{"compound": "hydroxylated α-quartz SiO2(0001) (9.7 geminal silanols/nm²)", "system": "ordered monolayer of the silanetriol C12H25F3O3Si (O-H* + R-Si(OH)3 → O-Si(OH)2R* + H2O, R = 12,12,12-trifluorododecyl), packing density 3.25 molecules/nm², 2 per supercell", "method": "r²SCAN+rVV10 on rev-vdW-DF2 geometries", "remark": "this kind of calculation missed its lab check; such changes were mostly too negative; the silanes aren't cross-linked", "WF shift vs. uncoated substrate (flat-band vacuum-level step) [eV]": 1.35}
{"compound": "bare Cu(100) surface", "system": "ordered monolayer of the alkyne C20H38 (R-C≡CH → RCC* + ½ H2, R = octadecyl), packing density 5.26 molecules/nm², 2 per supercell", "method": "BEEF-vdW on rev-vdW-DF2 geometries", "remark": "this kind of calculation missed its lab check; such changes were mostly too negative", "work function difference (coated minus uncoated) [eV]": -1.90}
{"compound": "alpha-phase Al2O3 with a clean exposed (0001) plane", "system": "ordered monolayer of the carboxylic acid C9H18O2 (R-COOH → RCOO* + H*, R = octyl, H* on a surface anion), packing density 3.41 molecules/nm², 2 per supercell", "method": "BEEF-vdW on rev-vdW-DF2 geometries", "remark": "this kind of calculation missed its lab check; such changes were mostly too negative", "WF shift vs. uncoated substrate (flat-band vacuum-level step) [eV]": -0.70}
{"compound": "bare monoclinic HfO2(001)", "system": "ordered monolayer of the thiol C18H38S (R-SH → RS* + H*, R = octadecyl, H* on a surface anion), 2.53 molecules per nm², 2 per cell", "method": "optB88-vdW on rev-vdW-DF2 geometries", "remark": "this kind of calculation missed its lab check; such changes were mostly too negative; includes a rearrangement of the surface", "WF shift vs. uncoated substrate (flat-band vacuum-level step) [eV]": -0.62}
{"compound": "bare Mo(110)", "system": "ordered monolayer of the carboxylic acid C3H6O2 (R-COOH → RCOO* + ½ H2, R = ethyl), 4.09 molecules per nm², 2 per cell", "method": "BEEF-vdW on rev-vdW-DF2 geometries", "remark": "this kind of calculation missed its lab check; such changes were mostly too negative; a carboxylate has bent over, and binds through its carbon too", "work function difference (coated minus uncoated) [eV]": -0.70}
{"compound": "Ge(100)-(2×1), with one H on each dimer atom", "system": "ordered monolayer of the alkyne C10H18 (Ge-H* + R-C≡CH → Ge-CH=CHR*, R = octyl), 3.13 molecules per nm², 1 per cell", "method": "BEEF-vdW on rev-vdW-DF2 geometries", "remark": "this kind of calculation missed its lab check; such changes were mostly too negative", "WF shift vs. uncoated substrate (flat-band vacuum-level step) [eV]": -0.79}
{"compound": "adsorbate-free monoclinic WO3(001) surface", "system": "ordered monolayer of the phosphonic acid C11H25O3P (R-PO(OH)2 → RPO3H* + H*, R = undecyl, H* on a surface anion), packing density 3.69 molecules/nm², 2 per supercell", "method": "rev-vdW-DF2", "remark": "this kind of calculation missed its lab check; such changes were mostly too negative; protons moved, so the layer isn't quite the equation's product", "WF shift vs. uncoated substrate (flat-band vacuum-level step) [eV]": -1.76}
{"compound": "bare wurtzite ZnO(10-10)", "system": "ordered monolayer of the thiol C12H26S (R-SH → RS* + H*, R = dodecyl, H* on a surface anion), packing density 4.47 molecules/nm², 3 per supercell", "method": "optB88-vdW on rev-vdW-DF2 geometries", "remark": "this kind of calculation missed its lab check; such changes were mostly too negative", "WF shift vs. uncoated substrate (flat-band vacuum-level step) [eV]": -0.88}
{"compound": "bare Ru(0001) surface", "system": "ordered monolayer of the carboxylic acid C12H24O3 (R-COOH → RCOO* + ½ H2, R = 11-hydroxyundecyl), packing density 5.29 molecules/nm², 1 per supercell", "method": "BEEF-vdW on rev-vdW-DF2 geometries", "remark": "this kind of calculation missed its lab check; such changes were mostly too negative", "work function difference (coated minus uncoated) [eV]": -2.01}
{"compound": "bare anatase TiO2(101)", "system": "ordered monolayer of the amine C10H6F17N (R-NH2 → RNH2*, R = 1H,1H,2H,2H-perfluorodecyl), 2.07 molecules per nm², 2 per cell", "method": "r²SCAN+rVV10 on rev-vdW-DF2 geometries", "remark": "this kind of calculation missed its lab check; such changes were mostly too negative", "WF shift vs. uncoated substrate (flat-band vacuum-level step) [eV]": -1.23}
{"compound": "unfunctionalized TiN(100)", "system": "ordered monolayer of the thiol C12H10S (R-SH → RS* + ½ H2, R = biphenyl-4-yl), packing density 3.74 molecules/nm², 1 per supercell", "method": "optB88-vdW on rev-vdW-DF2 geometries", "remark": "this kind of calculation missed its lab check; such changes were mostly too negative; noisy by about 0.05 eV", "work function difference (coated minus uncoated) [eV]": 0.86}
{"compound": "bare Co(0001) surface", "system": "ordered monolayer of the amine C8H19N (R-NH2 → RNH2*, R = octyl), packing density 3.81 molecules/nm², 1 per supercell", "method": "r²SCAN+rVV10 on rev-vdW-DF2 geometries", "remark": "this kind of calculation missed its lab check; such changes were mostly too negative", "work function difference (coated minus uncoated) [eV]": -2.68}